Calculations on gaseous Rh(CH2CHCH2)2(OOH) with ωB97X-D3(BJ) yield a dipole moment of 3.41 D. With B2GP-PLYP-D3(BJ)//ωB97X-D3(BJ), we obtain for the gas-phase dissociation CH2(SiMe3)2 → (CH3)3SiCH2Si(CH2)(CH3)2 + H (parent molecule: bis(trimethylsilyl)methane) (remark: not checked against measurements) a bond dissociation energy at 0 K of 4.21 eV. With r2SCAN + Boltzmann transport with a constant mean free path, we obtain for the Pt-Cu compound Pt7Cu (Fm-3m) (r2SCAN-optimized geometry) (remark: this method missed its lab check; the mean Hall coefficient's sign depends on the scattering that is assumed; the bands' parts of the mean Hall coefficient nearly cancel, so unequal scattering could change even its sign) an ordinary weak-field Hall coefficient at 295 K (negative if electron-like) of 0.154 ×10⁻¹⁰ m³/C. With r2SCAN, we obtain for C-segregated Cu(001)/TiN(001) coincidence interface (interfacial solute density of one atom per 0.83 nm², 13:9 surface cells in coincidence at 33.7°, TiN side strained by 1.5% and 1.5%) (remark: not checked against measurements; an idealized interface, with no sites tried inside the TiN) a free-surface segregation energy from an interstitial site in bulk Cu (negative if bound) (solute on the TiN fracture surface) of -0.49 eV. With r2SCAN+rVV10, we obtain for adsorption structure of H2O2 on dehydrated a-SiO2 bearing 1.4 free OH nm⁻² and strained, surface-exposed silicon atoms (intact molecule, surface coverage 0.69 nm^-2) (remark: one small patch, and a learned potential made the glass; the surface is metastable, as it has a lower form) a shortest bond from adsorbate O to surface Si of 1.82 Å, a shortest hydrogen bond (O-H···O, from the adsorbate's H to the acceptor) of 1.62 Å, a largest change in O-H bond length on adsorption of 0.048 Å and a largest change in O-O bond length on adsorption of 0.005 Å. Calculations on the reaction O-H* + Hf(NMe2)4 → O-Hf(NMe2)3* + HNMe2 (Hf(NMe2)4 = tetrakis(dimethylamido)hafnium) at a full inhibitor layer of trimethoxy(propyl)silane (bound by Si(nPr)(OMe)3 + H* → SiC5H13O2* + CH4O; 1.6 per nm²), less one molecule per cell, on amorphous Ta2O5 with 4.7 OH per nm² (1.27 nm² cell, gas at 10 Pa) with transition-state theory on ωB97M-V//r2SCAN+rVV10 (remark: not checked against measurements; a higher saddle may lie on the way; an unconfirmed saddle; one patch of a glass that a learned potential made; the slab has a lower form; with estimated vibrations) yield a log10 of the net rate per site in s⁻¹, ignoring competing reactions (150 °C) of 4.1, a log10 of the net rate per site in s⁻¹, ignoring competing reactions (250 °C) of 3.4 and a log10 of the net rate per site in s⁻¹, ignoring competing reactions (350 °C) of 1.9. With harmonic free energies on optB88-vdW//rev-vdW-DF2, we obtain for NH3 adlayer on the Pt(111) surface (surface cell area 1.29 nm²) (remark: rough, and ignores reactions) an equilibrium coverage (200 °C, under 10 Pa of NH3) of 0.8 per nm², an equilibrium coverage (300 °C, under 10 Pa of NH3) of 0.0 per nm² and an equilibrium coverage (400 °C, under 10 Pa of NH3) of 0.0 per nm². Calculations on gaseous Ga(vinyl) (name: vinylgallium) with ωB97X-D3(BJ) yield a Ga-C distance (center to ligand) of 2.020 Å. Calculations on aqueous-phase Si–N bond cleavage by H2O, assisted by H3PO4, at the Si(NH2)2-NH linkage of the ring Si(NH2)2NH(SiH2NH) (cluster model of silicon nitride) (3 added explicit waters, c(etchant) = 1 mol/L, along the associative path) with r2SCAN-D4/SMD//B3LYP-D4 (remark: this method missed its lab check; probably overstates the barrier, as another protonated group would leave first; another path, with a much lower barrier, may be taken instead; ωB97M-V's Si-N barriers are far below those from measured etch rates) yield a Gibbs energy barrier at 25 °C (largest rise from the reactants or any minimum reached first) of 83.9 kJ/mol and a log10 of the Eyring rate per bond in s⁻¹ (25 °C, 1 mol/L of etchant) of -1.9. With PBE0-D3(BJ), we obtain for the gas-phase reaction Ti(CH2Ph)(NMe2)3 → Ti(NMe2)3 + CH2Ph a Ti-C distance to the leaving ligand in the reactant of 2.139 Å, a total Wiberg-Mayer bond order to the leaving ligand of 0.67, a relaxed force constant of the bond that breaks of 157 N/m, a Bader charge on the leaving ligand in the reactant of -0.56 e and an electronic dissociation energy to unrelaxed fragments of 305 kJ/mol. Calculations on an O atom (neighbours Ga at 1.86 Å (which has 4 O), Zn at 1.91 Å (4 O), Zn at 2.10 Å (5 O), Ga at 2.29 Å (5 O); 2.37 Å from the defect) at an O vacancy (charge +2; the missing O was bonded to 2 In, 1 Ga and 1 Zn; nearest metals Ga at 2.2 Å, Zn at 2.4 Å, In at 2.4 Å, In at 3.0 Å and Zn at 3.4 Å) in InGaZnO4 (amorphous) with LAK with a full core hole on r2SCAN geometries (remark: such values missed their lab check; a learned potential made the glass) yield a shift of the onset of the O K-edge absorption (relative to the same atom without the defect) of -0.85 eV and a shift of the centroid of the O K-edge absorption (relative to the same atom without the defect) of -0.36 eV. With r2SCAN+rVV10, we obtain for one Sn atom on free-standing monolayer 1H-MoS2 with one Mo vacancy (where it lands, in a periodic sheet of 80 atoms) a highest filled level relative to the vacuum (on the atom's side) of -5.47 eV and a lowest empty level relative to the vacuum (on the atom's side) of -5.08 eV. With PBEsol, we obtain for rock salt GaN with Sb on 8.33% of the cation sites (stress-free, one quasi-random Ga44Sb4N48 cell) (remark: not checked against measurements) a lattice constant a of 4.299 Å. Calculations on one N2 molecule in amorphous ZrO2 (at one cell's lowest site, centred 0.74 Å from the nearest atom of the undisturbed glass, closest contact N to Zr 2.43 Å, at rest) with r2SCAN+rVV10 (remark: a learned potential made the glass; bonds of the glass change; for the intact gas, which may also react with the glass) yield a Bader charge of the molecule of -0.14 e, a bond length in the molecule of 1.117 Å, a largest displacement of an atom of the glass of 1.95 Å, a strain energy of the glass of 1.30 eV and a strain energy that stays once the gas is removed of 0.23 eV. With LDA, we obtain for magnesium-doped Hf0.5Zr0.5O2, monoclinic P21/c polymorph, 9.38% cation-site substitution, 4.69% of O sites vacant as compensation (fully relaxed, single Zr15Hf14Mg3O61 SQS) (remark: not checked against measurements) a shortest edge of the pseudocubic cell of 5.085 Å, a middle edge of the pseudocubic cell of 5.103 Å and a longest edge of the pseudocubic cell of 5.233 Å. With harmonic transition-state theory on RPBE//rev-vdW-DF2, we obtain for the dissociation of adsorbed RuHCl(CO)3 into adsorbed RuCl(CO)3 and H on Ru(0001) (remark: a ligand is bound by another atom than usual) a log10 of the forward rate constant in s⁻¹ (200 °C) of 13.0, a log10 of the forward rate constant in s⁻¹ (300 °C) of 13.1 and a log10 of the forward rate constant in s⁻¹ (400 °C) of 13.1. With ωB97X-D3(BJ), we obtain for gaseous Ir(C5Me5)⁻ (quartet, anion of: (pentamethylcyclopentadienyl)iridium) a zero-point energy of 6.013 eV. With RPBE, we obtain for LiNbO3 (R3c) (LiNbO3-type structure, in shear on (11-20) along [1-100], other stresses relaxed) a true shear stress (at 1.4% shear strain) of 0.65 GPa, a true shear stress (at 3.5% shear strain) of 1.62 GPa, a true shear stress (at 7% shear strain) of 3.20 GPa, a true shear stress (at 10.5% shear strain) of 4.25 GPa, a true shear stress (at 12.2% shear strain) of 4.53 GPa and a true shear stress (at 14% shear strain) of 4.56 GPa. Calculations on the gas-phase dissociative ionization e⁻ + GaH2Ph → GaHPh + H⁺ + 2 e⁻ with r2SCAN-D4//ωB97X-D3(BJ) (remark: not checked against measurements) yield a thermochemical threshold energy at 0 K of 16.96 eV. With PBEsol ΔSCF on r2SCAN+rVV10 geometries, we obtain for a Hf atom (bonded to 4 N, and to 3 N of the surface) of intact adsorbed Hf(NMe2)4 on bare β-Si3N4(0001) (coverage 0.67 per nm²) (remark: not checked against measurements; the surface is metastable, as it has a lower form; partly dissociated, with a bond stretched by over 18%; less sure, as electrons probably drifted into a level that the hole pulls down; less sure for a transition metal in a compound) a core-level Hf 4f7/2 binding-energy shift (relative to Hf bonded to 4 N in gaseous Hf(NMe2)4) of 1.82 eV. With DD-PBE0 on HSE06 geometries, we obtain for copper at the indium position (CuIn) in cubic diindium trioxide (charge 0, spin 1, on the In site with 6 O at a mean 2.18 Å, about S6 symmetry, nucleus: In with 6 O at 2.14 to 2.23 Å, 6.36 Å from the atom with the most spin, mean of 6 alike) (remark: the isotropic part lacks core polarization) an isotropic ¹¹⁵In hyperfine coupling a of -1.29 MHz and an axial ¹¹⁵In hyperfine coupling b (A∥ = a + 2b) of 0.06 MHz. Calculations on a self-trapped hole center in the peroxide configuration (q = +2) in amorphous In-Ga-Zn oxide (1:3:6 cation ratio) (on atoms at most a few Å from an O site at the VB maximum, starting Zn–O bond distances 1.83/1.84/1.89 Å) with HSE06 (remark: a learned potential made the glass; not checked against measurements, and a related check on crystals missed; one site in one model) yield a transition level below conduction band (+2/0) of 2.26 eV and a transition level above valence band (+2/0) of 0.47 eV. Calculations on the reaction [C2H3O2]* + Ru(EtCp)2 → EtCp* + [C2H3O2]Ru(EtCp) (Ru(EtCp)2 = bis(ethylcyclopentadienyl)ruthenium) at a full inhibitor layer of acetic acid (bound by AcOH + OH* → C2H3O2* + H2O; 3.4 per nm²), less one molecule per cell, on amorphous WO3 with 4.1 OH per nm² (a model of tungsten's native oxide) (1.46 nm² cell) with HSE06-D3(BJ)//r2SCAN+rVV10 (remark: not checked against measurements; a higher saddle may lie on the way; an inhibitor lifts off the surface, over an unknown barrier; from a constrained structure, not a true saddle; its electronic state is in doubt; may be too low, as electrons probably enter the slab's coarsely sampled conduction band; one patch of a glass that a learned potential made) yield a transition-state energy (relative to the separated reactants) of 1.70 eV and an activation barrier (from the adsorbed state) of 2.79 eV. With LC-ωPBE-D3(BJ)/SMD//B3LYP-D4, we obtain for H3O⁺-promoted hydrolysis of the Si–O bond of the SiGe oxide model cluster SiF3-OGe(OH)3 in water (3 added explicit waters, c(etchant) = 1 mol/L, along the associative path) (remark: this method missed its lab check; probably too high, as the hydronium must stay beside the bond) a Gibbs energy of the fourth transition state relative to the separated reactants (Si-O breaks, 25 °C) of 64.6 kJ/mol and a Gibbs energy of the product complex relative to the separated reactants (25 °C) of 55.2 kJ/mol.